DFT results

1. polar orthorhombic (Pca21) Hf0.5Zr0.5O2 with Ti on 9.38% of the cation sites, stress-free, one quasi-random Zr15Hf14Ti3O64 cell: DFT (LDA) (remark: not checked against measurements) direction-averaged optical permittivity 5.55
2. zinc blende gallium(III) arsenide (#216), migration of the O interstitial, path: the lowest for long-range travel, charge 0: DFT-HSE06 Em 1.78 eV
3. gas-phase reaction Hf(NH2)2(NMe2)2 → Hf(NH2)(NMe2)2 + NH2: ωB97M-V//PBE0-D3(BJ) (remark: not checked against measurements) BDE at 298 K 446.5 kJ/mol, Gibbs free energy of reaction at 298 K and 1 bar 400 kJ/mol, Gibbs free energy of reaction at 500 K and 1 bar 369 kJ/mol, Gibbs free energy of reaction at 700 K and 1 bar 339 kJ/mol
4. In-doped Ge (Fd-3m, 3.12 at.% substitutional In, 1.4×10²¹ cm⁻³), periodic arrangement of neutral dopant atoms, undoped bulk r2SCAN cell dimensions, without spin-orbit coupling, E_CBM evaluated at L: HSE06 on r2SCAN geometries (remark: not checked against measurements) Fermi level position below the VBM in a rigid-band model of the undoped host with the same number of holes 0.489 eV, D(EF) for rigid bands of the pure host at matched hole density 4.7e+21 per eV per cm³
5. the gas-phase dissociation 1,3,5-C6H3F3 → C6H3F2 (SMILES Fc1c[c]cc(F)c1) + F, parent molecule: 1,3,5-trifluorobenzene: B2GP-PLYP-D3(BJ)//ωB97X-D3(BJ) (remark: not checked against measurements) BDE(0 K) 5.37 eV
6. m-ZrO2(-111) hydroxylated with 4.5 bridging OH nm⁻², reaction C6H6N* + H* → aniline at a full inhibitor layer of aniline (bound by aniline + OH* → C6H6N* + H2O; 2.3 per nm²), supercell area of 1.33 nm²: transition-state theory on optB88-vdW//r2SCAN+rVV10 (remark: r2SCAN+rVV10 missed its lab check on layers' densities and losses) lg(r_net / s⁻¹) per site, competing pathways excluded, T = 150 °C -1.7, lg(r_net / s⁻¹) per site, competing pathways excluded, T = 250 °C 2.1, lg(r_net / s⁻¹) per site, competing pathways excluded, T = 350 °C 4.6, lg(r_net / s⁻¹) per site, competing pathways excluded, T = 450 °C 6.4
7. insertion channel of the gas-phase SiF2 + MoCl5 reaction leading to Mo(SiClF2)Cl4: PW6B95-D3(BJ)//ωB97X-D3(BJ) (remark: the same calculation in ωB97M-V missed its lab check on transition metals' reaction enthalpies) ΔH_rxn at 298 K -184.8 kJ/mol
8. gas-phase reaction RuF5 + H2 → RuHF4 + HF: transition-state theory on ωB97M-V//PBE0-D3(BJ) (remark: not checked against measurements; oxidative addition wasn't searched) log10 of the pseudo-first-order rate constant in s⁻¹ at 100 Pa of co-reactant and 200 °C -1.4, log10 of the pseudo-first-order rate constant in s⁻¹ at 100 Pa of co-reactant and 300 °C -0.4, log10 of the pseudo-first-order rate constant in s⁻¹ at 100 Pa of co-reactant and 400 °C 0.2